Simulation summary

compound & space group & case & method & remark & E$_{surf}$ [J/m²] \\
\hline
Mg$_{6}$In$_{2}$N & Fm$\bar{3}$m & (111) face, 20.4 Å thick film & hybrid DFT (HSE06) & doubtful: it includes the strain energy of another functional's geometry & 0.58 \\